DFT results

- Sn(tBu)(NMe2)3 adsorbed on hydroxylated α-Al2O3(0001), with 15.3 bridging OH per nm², molecular adsorption, coverage 0.73 nm⁻²: ωB97M-V//r2SCAN+rVV10 (remark: not checked against measurements) ΔE_ads (negative means binding) -1.16 eV
- octafluorocyclobutane adsorbed on Si(100)-(2×1), with one Cl on each dimer atom, molecular adsorption, coverage 0.85 nm⁻²: HSE06-D3//r2SCAN+rVV10 (remark: not checked against measurements) ΔE_ads (negative means binding) -0.19 eV
- Mo(CO)6 on low-cristobalite SiO2(101) with OSiMe3 and OH densities of 2.4 and 2.4 per nm², respectively, molecular adsorption, coverage 0.61 nm⁻²: RPBE-D3//r2SCAN+rVV10 (remark: not checked against measurements; one of several forms of this termination) ΔE_ads (negative means binding) -0.51 eV
- HNMe2 adsorbed on hydroxylated monoclinic HfO2(-111), with 2.3 terminal OH and 2.3 bridging OH per nm², molecular adsorption, coverage 0.76 nm⁻²: r2SCAN+rVV10 (remark: not checked against measurements) ΔE_ads (negative means binding) -1.53 eV
- MoO2Cl2 on the clean bixbyite Y2O3(111) surface, molecular adsorption, coverage 0.52 nm⁻²: HSE06-D3//r2SCAN+rVV10 (remark: not checked against measurements; partly dissociated, with a bond stretched by over 18%; at best metastable, as a reacted form is lower in r2SCAN+rVV10) ΔE_ads (negative means binding) -3.50 eV
- HF on the (0001) surface of ruthenium precovered with 9.8 oxygen atoms per nm², surface cell area 1.02 nm²: RPBE//rev-vdW-DF2 (remark: the same calculation in rev-vdW-DF2 missed its lab check on clean surfaces) binding energy to the surface (negative if bound) 0.00 eV
- tricarbonyl(2,3-dimethylbutadiene)ruthenium adsorbed on diamond(100)-(2×1), with one H on each dimer atom, molecular adsorption, coverage 0.99 nm⁻²: HSE06-D3//r2SCAN+rVV10 (remark: not checked against measurements) ΔE_ads (negative means binding) -0.58 eV
- MoO2Br2 adsorbed on the Mo(110) surface: optB88-vdW//rev-vdW-DF2 (remark: the same calculation in rev-vdW-DF2 missed its lab check) binding energy to the surface (negative if bound) -5.37 eV, energy of formation from Mo(s), HBr(g), H2O(g) and H2(g) -6.35 eV
- HCl adsorbed on bare β-Si3N4(10-10), coverage 0.76 per nm², intact: RPBE-D3//r2SCAN+rVV10 (remark: not checked against measurements; at best metastable, as a reacted form is lower in r2SCAN+rVV10) ΔE_ads (negative means binding) -0.57 eV
- octafluorocyclobutane adsorbed on bare Cu2O(111), coverage 0.81 per nm², intact: RPBE-D3//r2SCAN+rVV10 (remark: not checked against measurements; the surface is metastable, as it has a lower form) ΔE_ads (negative means binding) -0.26 eV
- Hf(NMe2)4 adsorbed on bare anatase TiO2(101), molecular adsorption, coverage 0.52 nm⁻²: r2SCAN+rVV10 (remark: not checked against measurements; partly dissociated, with a bond stretched by over 18%) ΔE_ads (negative means binding) -3.63 eV
- SiI3OC(CH3)(CHC(CH3)(O)) on the Co/Si termination of CoSi(100): optB88-vdW//rev-vdW-DF2 (remark: the same calculation in rev-vdW-DF2 missed its lab check; a lower, chelated state may have been missed) binding energy to the surface (negative if bound) -2.83 eV, formation energy with respect to gaseous CH4, H2O, SiH4, HI and H2 -0.13 eV